DFT results

CaF [P4/nmm, #129] by vdW-DF3-opt2 -> barrier to sliding 12.72 meV/Å², barrier to sliding, at the harder gap if there are two 12.72 meV/Å²
ThAl2C2 [P-3m1, #164] by vdW-DF3-opt2 -> density 7.57 g/cm³, energy above competing phases 11 meV/atom, states at Fermi level 0.24 per eV per atom
LaTh2B2C3 [P2/m] by r²SCAN+rVV10, from the Fermi surface -> mean plasma frequency 3.05 eV
RhNbO4 [I41md, #109], temperature: 300, grain: 20 by Boltzmann equation in PET-MAD, on a structure that the potential relaxed and DFT didn't -> mean lattice thermal conductivity at 300 K by the Boltzmann equation in a learned potential 9.14 W/(m K), lattice thermal conductivity in its best direction at 300 K by the Boltzmann equation in a learned potential 10.05 W/(m K), lattice thermal conductivity in its worst direction at 300 K by the Boltzmann equation in a learned potential 8.69 W/(m K), ratio of the best direction's lattice thermal conductivity to the worst's at 300 K by the Boltzmann equation in a learned potential 1.16, mean lattice thermal conductivity with one isotope of each element at 300 K by the Boltzmann equation in a learned potential 9.15 W/(m K), mean width of the phonons, as a share of their frequency, at 300 K by the Boltzmann equation in a learned potential 1.9 %
La2Rh3Cd4O2 [I4/mmm] by r²SCAN -> density 8.22 g/cm³, energy above competing phases 285 meV/atom, cohesive energy 4.17 eV/atom, states at Fermi level 0.42 per eV per atom
Sr2MgH6 [P-3m1] by HSE06 -> calculated band gap 3.7 eV
ruarsite (RuAsS) [P21/c, #14] by r²SCAN -> volume 16 Å³ per atom
PaCP [P4/nmm, #129] by r²SCAN -> magnetic moment 0.0 μB per atom